Computed values

Formula  System  Functional  Remark  ¹¹⁵In NMR quadrupolar coupling parameter C_Q [MHz]
InGaZnO4 in a low-density amorphous state at 5.24 g/cm³  In atom (bonded to 5 O; 3.43 Å from the defect) at an O vacancy (charge +2; the missing O was bonded to 2 In and 1 Ga; nearest metals In at 2.4 Å, Ga at 2.5 Å, In at 2.6 Å, Ga at 3.2 Å and In at 3.4 Å)  LAK on r2SCAN geometries  such values missed their lab check, which had only other elements; a learned potential made the glass  184